Simulation summary

FeCo4Al (space group C2/m) | r2SCAN | net magnetization: 1.61 μB per atom
Fe2CoAl5 (space group P4/mmm) | r2SCAN | calculated VBM–CBM gap: 0.00 eV
rhombohedral ordered Zr0.5Ti0.5Mn2(11-20) surface (space group R3m) | r2SCAN | surface energy σ: 1.86 J/m^2
trigonal Al2IrO6 (space group P-31c) | HSE06 | calculated direct band gap: 1.28 eV
TaMo2MnC2 (space group Pc) | r2SCAN | atomic volume: 12.4 Å^3/atom
tetragonal VWSn2 (space group I4mm) | r2SCAN | enthalpy of formation: 0.14 eV/atom
monoclinic PdNbO4 (space group P2_1/c), without spin polarization | r2SCAN | ρ: 6.32 g cm⁻³ | E_coh: 5.51 eV/atom | DOS at E_F: 0.176 per eV per atom
triclinic AgCu2PO4 (space group P-1) | r²SCAN+rVV10 | ρ: 5.84 g cm⁻³ | decomposition energy ΔE_d (compound minus competing phases): 49 meV per atom | E_coh: 4.63 eV/atom | DOS at E_F: 0.06 per eV per atom
Ti9Mo3Al4 (space group Pm-3m) | r2SCAN | incompressibility: 144 GPa
rhombohedral Ca2Hf7O16 (space group R-3) | r2SCAN | enthalpy of formation: -3.74 eV/atom
monoclinic Na4Cu2NiF10 (space group P2_1) | HSE06 | calculated direct band gap: 3.80 eV
tetragonal MnAlSi (space group I4mm) | r2SCAN | ρ: 5.13 g cm⁻³ | decomposition energy ΔE_d (compound minus competing phases): 30 meV per atom | E_coh: 4.12 eV/atom
Th11Os14Ta4B2O20 (space group P4/mmm), temperature: 1200 | PET-MAD, by classical dynamics at 300 K | linear thermal expansivity at 300 K by molecular dynamics using a universal machine-learned force field: 9.0 ×10⁻⁶ K⁻¹
Mn3CoSb5 (space group C2/m) | r²SCAN+rVV10 | ρ: 7.42 g cm⁻³ | decomposition energy ΔE_d (compound minus competing phases): 98 meV per atom | E_coh: 3.37 eV/atom | DOS at E_F: 0.39 per eV per atom
monoclinic MoSn3As6 (space group P2_1) | r²SCAN+rVV10 | ρ: 6.86 g cm⁻³ | decomposition energy ΔE_d (compound minus competing phases): 72 meV per atom | E_coh: 3.55 eV/atom | DOS at E_F: 0.30 per eV per atom
orthorhombic ZrSnGeO6 (space group Pca2_1) | r²SCAN+U+rVV10 | atomic volume: 10.9 Å^3/atom